RuAs4 (#14), (0 1 0)-oriented surface, 7.6 Å thick film | DFT-PBEsol | vacuum work function 4.8 eV
TaC (#139), B_C center, doped at 1 in 16, biaxially strained by -2% in the (001) plane | DFT-PBE | lattice parameter a 3.103 Å | c 4.520 Å | average of the 6 shortest interatomic distances from the doping site 2.222 Å | change in average atomic volume 0.346 %
Ti2GeSi3 (#5), (1 0 0)-oriented surface, 4.2 Å thick film | DFT-PBE | DOS within ~0.2 eV of E_F 0.608 states/eV per atom
Cd4As2S (#156), (11-20)-oriented surface, 11.1 Å thick film | DFT-r2SCAN | theoretical E_g (direct) 0.797 eV
MgGeP2 (Pna21), Al substituting for Ge, 1 in 8 | PW91 (remark: doubtful: it includes the strain energy of another functional's geometry) | substitution energy -0.2 eV
HfZrO4 (P21), neutral Hf interstitial, 24-atom cell | HSE06@PBE | theoretical largest gap near E_F 3.286 eV | theoretical gap between the highest occupied and lowest unoccupied levels 0.843 eV
CdMgTe2 (#156), S_Te center (site 4 of 6), 1/18 substitution | DFT-r2SCAN | theoretical largest gap near E_F 1.527 eV | theoretical gap between the highest occupied and lowest unoccupied levels 1.527 eV
CuGaAl (F-43m) | DFT-PBEsol | DOS within ~0.2 eV of E_F 0.280 states/eV per atom | average Fermi velocity 11.84 10⁵ m/s | G_H 47.17 GPa | Young's modulus E in the Hill approximation 122.3 GPa | elastic stiffness constant C11 147.2 GPa | elastic stiffness constant C12 76.86 GPa